DFT results

Formula & Space group & System & Functional & Remark & Result \\
\hline
Ag$_4$Ba$_2$CuGe$_3$ & P$\bar{4}$m2, #115 & (001) biaxial strain, ε = +0.5% & PBEsol & - & energy relative to the unstrained structure 0.300 meV per atom; avg. in-plane stress (+ = tension) 0.446 GPa \\
In$_3$Rh & P4$_2$/mnm, #136 & (110) biaxial strain, ε = +2.25% & PET-OMat-S (machine-learned potential) & - & energy relative to the unstrained structure 8.283 meV per atom; avg. in-plane stress (+ = tension) 2.484 GPa \\
CuLu$_3$O$_6$ & P$\bar{1}$, #2 & -3% strain applied along the [010] axis & MACE-MPA-0 (machine-learned potential) & - & energy relative to the unstrained structure 9.467 meV per atom; σ (uniaxial, tension positive) -8.125 GPa \\
TaV5Rh2 & P-4m2 & -2% biaxial strain in the (001) plane & PBEsol & - & energy relative to the unstrained structure 17.82 meV per atom; avg. in-plane stress (+ = tension) -10.48 GPa \\
CdMgO$_4$Zn$_2$ & R3m, #160 & (11$\bar{2}$0) biaxial strain, ε = +3% & PBEsol & - & energy relative to the unstrained structure 14.16 meV per atom; avg. in-plane stress (+ = tension) 6.093 GPa \\
AlSe & - & sheet, -2% biaxial strain in its plane & r2SCAN & - & energy relative to the unstrained structure 8.266 meV per atom; mean in-plane 2D stress (positive = tensile) -2.228 N/m \\
As$_3$BiGa$_4$ & P$\bar{4}$3m, #215 & shear strain of +1.5% between the [001] and [110] directions & LDA & doubtful: the k-mesh, or the interpolation on it, may be too coarse & energy relative to the unstrained structure 0.618 meV per atom; σ$_{shear}$ 0.604 GPa \\
AlAu$_4$GaLa$_2$Zn$_2$ & C222, #21 & shear strain of +3.6% between the [100] and [010] directions & r2SCAN+SOC & - & energy relative to the unstrained structure 2.972 meV per atom; σ$_{shear}$ 1.258 GPa \\